Calculated properties

Within r2SCAN, Fe$_{6}$Ni$_{3}$Si$_{2}$Ge (space group Imm2) is found to have a volume of 11 Å³/atom.